Computed values

1. clean (0001) surface of ruthenium, surface Ru atom (bonded to H and 9 Ru, and to As of the adsorbate; 0.1 Å above the adsorbate-free surface's top heavy atom; one of 3 alike) beside reacted AsH3 (split into As (on Ru) and 3 × H (on Ru)), 0.99 nm⁻² coverage: PBEsol ΔSCF on r²SCAN+rVV10 geometries (remark: its lab check passed, but had no case like this; other products may be lower) BE(Ru 3d5/2) relative to the Fermi edge with single-line experimental calibration 279.71 eV, ΔEB(Ru 3d5/2) relative to the substrate line -0.28 eV